DFT results

Q: What does DFT-LDA give for Sr₂CaAs₂O₈ in R-3m (remark: doubtful: it includes the strain energy of another functional's geometry)?
A: The enthalpy of formation is -2.54 eV/atom.